[r2SCAN meta-GGA] BaCsHf6N9 in P1: net spin moment = 0.00 μB/atom
[r2SCAN meta-GGA] half-Heusler AsHfRh in F-43m: net spin moment = 0.00 μB/atom
[r2SCAN+rVV10] Ga3Ni4Sb in R3: net spin moment = 0.00 μB/atom
[r2SCAN meta-GGA] B8CoFe in P-4m2: net spin moment = 0.07 μB/atom
[r2SCAN+rVV10] S5Se3Zr4 in R3m: net spin moment = 0.00 μB/atom
[r2SCAN+rVV10] CsKIn2F6 in P21/m: net spin moment = 0.00 μB/atom
[r2SCAN meta-GGA] Al3Cs2K2Si4Zn in Cmm2: net spin moment = 0.00 μB/atom
[r2SCAN+rVV10] LaHfTaO6 in Pna21: net spin moment = 0.00 μB/atom
[r2SCAN+rVV10] Ba9K5Na13O18 in P31m: net spin moment = 0.00 μB/atom
[r2SCAN+rVV10] B3CN2Rb2Sr in P1: net spin moment = 0.00 μB/atom
[HSE06+D3] boron monoselenide in C2/m: net spin moment = 0.00 μB/atom
[r2SCANh] CaSn2Te3 in Immm: net spin moment = 0.00 μB/atom
[r2SCAN meta-GGA] K2OS4Zn2Zr in C2/m: net spin moment = 0.00 μB/atom
[r2SCAN+rVV10] Rb2LiAlAs2 in Ibam: net spin moment = 0.00 μB/atom
[DFT (PBEsol)] Au2IrNb2Ru in P2/m: net spin moment = 0.00 μB/atom
[r2SCAN meta-GGA] HfNa2NbO12PSi2 in Cc: net spin moment = 0.00 μB/atom